DFT results

- ZrS2, 2D form: r2SCAN electron affinity (EA) 5.23 eV
- AsSbSTe2, 2D form: LDA (remark: doubtful: the k-points may have missed a band edge, or a crossing of bands) electron affinity (EA) 5.06 eV
- Hf3Se5Te, 2D form, uniaxially strained by +1.6% along a shortest lattice vector: PBE electron affinity (EA) 4.87 eV
- AlOCl, 2D form, lattice fixed to that of VOCl: AM05 electron affinity (EA) 2.54 eV
- CdI2, 2D form: PBEsol+D3(BJ)+SOC electron affinity (EA) 3.39 eV
- SbBiSeTe2, sheet: PBE (remark: doubtful) electron affinity (EA) 4.51 eV
- Al2BN3, 2D form, +2% in-plane biaxial strain: PBE electron affinity (EA) 2.26 eV
- VTe2, 2D form: r2SCAN electron affinity (EA) 4.99 eV
- CoNi2Cl6, sheet: PBEsol electron affinity (EA) 5.91 eV
- ordered Ge0.5Sn0.5Se2, 2D form: PBE electron affinity (EA) 5.21 eV
- In3SbSe6, 2D form: PBE (remark: doubtful) electron affinity (EA) 5.14 eV
- HfSSe, 2D form: WC electron affinity (EA) 5.28 eV
- Re3Te2Se2Br, 2D form, +1% in-plane biaxial strain: PBE electron affinity (EA) 4.99 eV
- SnS, 2D form, -1.5% in-plane biaxial strain: r2SCAN (remark: doubtful: it relaxed to a cell whose proportions differ from the given one's by over 8%) electron affinity (EA) 3.12 eV
- MgBi2Se4, sheet: HSE06@PBE electron affinity (EA) 4.04 eV
- ZrPtS2Te2, sheet: HSE06 (remark: doubtful: the step to a band edge, which was taken from another method's bands, may not hold here) electron affinity (EA) 4.40 eV